* VNb4CN4 [P-6m2, no. 187]: DFT (PBEsol) density of states within about 0.2 eV of the Fermi level 0.312 states/eV per atom, shear modulus (Hill average) 200.8 GPa, Young's modulus (Hill average) 499.5 GPa, elastic constant C11 557.3 GPa, elastic constant C12 225.8 GPa, elastic constant C13 138.4 GPa
* Ti3AlC2N2 [P3m1]: DFT (r2SCAN) density of states within about 0.2 eV of the Fermi level 0.312 states/eV per atom
* Sc2S [P63mc, no. 186]: hybrid DFT (HSE06) density of states within about 0.2 eV of the Fermi level 0.713 states/eV per atom
* SnSi3 [Cmcm, no. 63], -0.75% isotropic strain within the (100) plane: TASK density of states within about 0.2 eV of the Fermi level 0.136 states/eV per atom
* AlW [P4/mmm, no. 123], at the lattice parameters of TiAl: rMS-RPBEl density of states within about 0.2 eV of the Fermi level 0.805 states/eV per atom, mean Fermi velocity 5.707 10⁵ m/s
* ZrMoSe3Te [P3m1]: HSE03 density of states within about 0.2 eV of the Fermi level 0.292 states/eV per atom
* Ag2CuSn [P2/m], on the lattice of Ag2CuAl: HISS density of states within about 0.2 eV of the Fermi level 0.232 states/eV per atom, mean Fermi velocity 11.17 10⁵ m/s
* Zr4Hf [Immm, no. 71], -2% isotropic strain within the (010) plane: r²SCAN+SOC density of states within about 0.2 eV of the Fermi level 0.815 states/eV per atom, energy relative to the unstrained cell 12.00 meV/atom, mean in-plane stress, positive in tension -4.400 GPa
* Al3Au4 [I4/mmm, no. 139]: DFT-LDA density of states within about 0.2 eV of the Fermi level 0.171 states/eV per atom
* RuTa3 [Immm, no. 71]: DFT (PBEsol) density of states within about 0.2 eV of the Fermi level 0.549 states/eV per atom, mean Fermi velocity 5.125 10⁵ m/s, Drude plasma energy (mean over directions) 5.443 eV, resistivity times mean free path, ρλ (mean over directions) 10.56 10⁻¹⁶ Ω m², energy relative to the P4/mmm structure 25.20 meV/atom
* MoP [P-6m2], +2.4% shear strain between [11-20] and [0001]: optB88-vdW density of states within about 0.2 eV of the Fermi level 0.414 states/eV per atom, mean Fermi velocity 5.890 10⁵ m/s, energy relative to the unstrained cell 4.084 meV/atom, shear stress 3.702 GPa
* LaYPdGa [Amm2]: r²SCAN+SOC density of states within about 0.2 eV of the Fermi level 0.700 states/eV per atom, mean Fermi velocity 3.147 10⁵ m/s
* Tl2Zn [I4/mcm, no. 140], at the lattice parameters of ZnIn2: v2-sregTM density of states within about 0.2 eV of the Fermi level 0.367 states/eV per atom
* Fe4Y2Si3Ge [Amm2, no. 38], -2.4% isotropic strain within the (001) plane: SCAN density of states within about 0.2 eV of the Fermi level 0.969 states/eV per atom
* WTiSiGe3 [Cm]: LAK density of states within about 0.2 eV of the Fermi level 0.302 states/eV per atom
* Ca3SrGe4 [Cm, no. 8], uniaxial [100] strain of -2%: DFT (r2SCAN) density of states within about 0.2 eV of the Fermi level 0.354 states/eV per atom, energy relative to the unstrained cell 2.843 meV/atom, uniaxial stress, positive in tension -1.836 GPa
* PtCaP [I41md, no. 109]: TM density of states within about 0.2 eV of the Fermi level 0.318 states/eV per atom
* NiAs-type NbS: hybrid DFT (HSE06) density of states within about 0.2 eV of the Fermi level 0.520 states/eV per atom, mean Fermi velocity 6.741 10⁵ m/s
* B2 NiMn [Pm-3m]: DFT (PBEsol) density of states within about 0.2 eV of the Fermi level 0.778 states/eV per atom, mean Fermi velocity 3.466 10⁵ m/s, spin polarisation near the Fermi level -63.49 %, largest spin moment on one atom 3.334 μB
* La3CoSn [Pm-3m], -1.6% biaxial strain in the (111) plane: HISS+SOC density of states within about 0.2 eV of the Fermi level 0.571 states/eV per atom, energy relative to the unstrained cell 5.658 meV/atom, mean in-plane stress, positive in tension -1.976 GPa
* Sc4In2C [I4/mmm], on the lattice of Sc4In2O: SOGGA density of states within about 0.2 eV of the Fermi level 1.046 states/eV per atom
* La3YO [Pm-3m], at 1 GPa: DFT (r2SCAN) density of states within about 0.2 eV of the Fermi level 0.780 states/eV per atom
* VSe [P63/mmc, no. 194], -1.6% isotropic strain within the (0001) plane: DFT-LDA (remark: not the ground state) density of states within about 0.2 eV of the Fermi level 1.300 states/eV per atom, mean Fermi velocity 2.138 10⁵ m/s, spin polarisation near the Fermi level 40.67 %, largest spin moment on one atom 1.633 μB, energy relative to the unstrained cell 1.979 meV/atom, mean in-plane stress, positive in tension 0.134 GPa
* PtIr2Cu3 [P-6m2], +1.5% biaxial strain in the (0001) plane: r²SCAN+SOC density of states within about 0.2 eV of the Fermi level 1.016 states/eV per atom, energy relative to the unstrained cell 9.133 meV/atom, mean in-plane stress, positive in tension 6.699 GPa
* SnHf3 [Pm-3m, no. 221]: PBEsol+SOC (remark: doubtful) density of states within about 0.2 eV of the Fermi level 0.947 states/eV per atom
* SnCuPtMg [F-43m, no. 216]: PBEsol+SOC density of states within about 0.2 eV of the Fermi level 0.260 states/eV per atom, mean Fermi velocity 10.19 10⁵ m/s, elastic constant C11 122.3 GPa, elastic constant C12 122.5 GPa, elastic constant C44 64.33 GPa
* Sc6O [P-31m, no. 162], uniaxial [0001] strain of -1.5%: DFT (r2SCAN) density of states within about 0.2 eV of the Fermi level 1.407 states/eV per atom, energy relative to the unstrained cell 1.656 meV/atom, uniaxial stress, positive in tension -1.824 GPa
* Mo2HfCN2 [I4mm, no. 107]: DFT (r2SCAN) density of states within about 0.2 eV of the Fermi level 0.325 states/eV per atom, Drude plasma energy (mean over directions) 5.151 eV, Drude plasma energy (in the basal plane) 6.231 eV, Drude plasma energy (along c) 1.395 eV, resistivity times mean free path, ρλ (mean over directions) 11.79 10⁻¹⁶ Ω m², resistivity times mean free path, ρλ (in the basal plane) 8.090 10⁻¹⁶ Ω m²
* In2GaSbTe6 [Pm, no. 6]: r²SCAN+rVV10 density of states within about 0.2 eV of the Fermi level 0.211 states/eV per atom
* Pb2TiS3Se3 [P3m1, no. 156], at the lattice parameters of TiSn2S3Se3: rVV10 density of states within about 0.2 eV of the Fermi level 0.464 states/eV per atom
* SnCu2Mg [P4/mmm, no. 123]: DFT (r2SCAN) density of states within about 0.2 eV of the Fermi level 0.283 states/eV per atom
* AgPdSrBa [Amm2, no. 38], +2% isotropic strain within the (001) plane: DFT-LDA density of states within about 0.2 eV of the Fermi level 0.534 states/eV per atom, mean Fermi velocity 4.669 10⁵ m/s, energy relative to the unstrained cell 3.563 meV/atom, mean in-plane stress, positive in tension 1.098 GPa